Q: What does r2SCAN+rVV10 give for monoclinic rubidium bismuth scandium selenide (Rb3BiSc2Se6) in C2/m?
A: The convex hull distance ΔE_hull is 5 meV/atom, the cohesive energy of the solid is 4.02 eV per atom, the crystal density is 4.97 g/cm3 and the formation energy E_f calculated with spin–orbit coupling (SOC) is -1.519 eV per atom.